Crystal; System; Method; Remark; Result
bare Mo(110) slab; "(cyclopentadienyl)indium adsorbed on a full inhibitor layer of aniline (bound by aniline → C6H6N* + ½ H2; 2.6 per nm²), less one molecule per cell,, 1.54 nm² periodic slab, gas held at 10 Pa"; transition-state theory on rev-vdW-DF2//r2SCAN+rVV10; "not checked against measurements; with estimated vibrations"; log10 of the equilibrium fractional coverage by the intact molecule, ignoring reactions (250 °C) 0.0
bare C54-TiSi2(001); "MoO2Cl2 adsorbed on a full inhibitor layer of aniline (bound by aniline → C6H6N* + H*; 4.5 per nm²), less one molecule per cell,, 1.57 nm² cell, gas at 10 Pa"; transition-state theory on rev-vdW-DF2//r2SCAN+rVV10; "not checked against measurements; a ligand has nearly transferred in the adsorbed state; the slab has a lower form; with estimated vibrations"; log10 of the equilibrium fractional coverage by the intact molecule, ignoring reactions (400 °C) 0.0
bare Ru(10-10) slab; MoCl5 adsorbed, 0.92 nm² periodic slab, gas held at 10 Pa; transition-state theory on rev-vdW-DF2//r2SCAN+rVV10; "this method missed its lab check on desorption; its electronic state is in doubt; r2SCAN+rVV10's magnetism here may be an artefact"; log10 of the equilibrium fractional coverage by the intact molecule, ignoring reactions (250 °C) 0.0
W(110), with half a layer of O in threefold hollows (2×1); "MoO2Cl2 adsorbed on a full inhibitor layer of (dimethylamino)trimethylsilane (bound by SiMe3(NMe2) → SiC3H9* + C2H6N*; 1.2 per nm²), less one molecule per cell,, 1.70 nm² cell, gas at 10 Pa"; transition-state theory on r2SCAN+rVV10; "not checked against measurements; with estimated vibrations"; log10 of the equilibrium fractional coverage by the intact molecule, ignoring reactions (400 °C) 0.0
bare Cu(111) slab; "HfCl4 adsorbed on a full inhibitor layer of FC6H4NH2 (bound by FC6H4NH2 → C6H5NF* + ½ H2; 5.4 per nm²), less one molecule per cell,, 1.48 nm² periodic slab, gas held at 10 Pa"; transition-state theory on rev-vdW-DF2//r2SCAN+rVV10; "not checked against measurements; with estimated vibrations"; log10 of the equilibrium fractional coverage by the intact molecule, ignoring reactions (250 °C) -9.9
a-HfO2 (F coverage: 6.7 nm⁻²); tetrakis(dimethylamido)hafnium adsorbed, 1.19 nm² periodic slab, gas held at 10 Pa; transition-state theory on HSE06-D3(BJ)//r2SCAN+rVV10; "not checked against measurements; one patch of a glass that a learned potential made; the slab has a lower form"; log10 of the equilibrium fractional coverage by the intact molecule, ignoring reactions (250 °C) 0.0
bare TiN(100) surface; "bis(ethylcyclopentadienyl)ruthenium adsorbed on a full inhibitor layer of 1,2-ethanedithiol (bound by ethanedithiol → C2H5S2* + ½ H2; 3.4 per nm²), 1.78 nm² periodic slab, gas held at 10 Pa"; transition-state theory on optB88-vdW//r2SCAN+rVV10; "not checked against measurements; the reference layer relaxed to a lower form; with estimated vibrations"; log10 of the equilibrium fractional coverage by the intact molecule, ignoring reactions (250 °C) -5.0
a-MoO3 surface (4.1 OH nm⁻²) representing the native oxide of molybdenum; "MoO2Cl2 adsorbed on a full inhibitor layer of ethanol (bound by EtOH + OH* → C2H5O* + H2O; 3.4 per nm²), less one molecule per cell,, 1.46 nm² periodic slab, gas held at 10 Pa"; transition-state theory on optB88-vdW//r2SCAN+rVV10; "not checked against measurements; one patch of a glass that a learned potential made; with estimated vibrations"; log10 of the equilibrium fractional coverage by the intact molecule, ignoring reactions (400 °C) -6.9
Si0.5Ge0.5(100) carrying OH on the Si and H on the Ge of each dimer, alternately on either side of the row; tricarbonyl(trimethylenemethane)ruthenium adsorbed, 1.22 nm² periodic slab, gas held at 10 Pa; transition-state theory on ωB97M-V//r2SCAN+rVV10; "not checked against measurements; one random arrangement of the alloy"; log10 of the equilibrium fractional coverage by the intact molecule, ignoring reactions (250 °C) -8.6
bare NiAl(110) surface; "bis(ethylcyclopentadienyl)ruthenium adsorbed on a full inhibitor layer of aniline (bound by aniline → C6H6N* + ½ H2; 4.3 per nm²), less one molecule per cell,, 0.92 nm² periodic slab, gas held at 10 Pa"; transition-state theory on rev-vdW-DF2//r2SCAN+rVV10; "not checked against measurements; crowded by its periodic images; with estimated vibrations"; log10 of the equilibrium fractional coverage by the intact molecule, ignoring reactions (250 °C) -7.7
amorphous SiO2 with 4.1 OH/nm²; "trimethylgallium adsorbed on a full inhibitor layer of (dimethylamino)trimethylsilane (bound by SiMe3(NMe2) + H* → SiC3H9* + C2H7N; 2.8 per nm²), less one molecule per cell,, 1.45 nm² periodic slab, gas held at 10 Pa"; transition-state theory on ωB97M-V//r2SCAN+rVV10; "not checked against measurements; one patch of a glass that a learned potential made; the slab has a lower form; with estimated vibrations"; log10 of the equilibrium fractional coverage by the intact molecule, ignoring reactions (250 °C) -8.7
Cu2O(100) with 5.6 bridging OH per nm² (a model of copper's native oxide), carrying the product of O-H* + Mo(NMe2)4 → O-Mo(NMe2)3* + HNMe2; H2 adsorbed, 1.43 nm² periodic slab, gas held at 10 Pa; transition-state theory on rev-vdW-DF2//r2SCAN+rVV10; not checked against measurements; log10 of the equilibrium fractional coverage by the intact molecule, ignoring reactions (250 °C) -8.6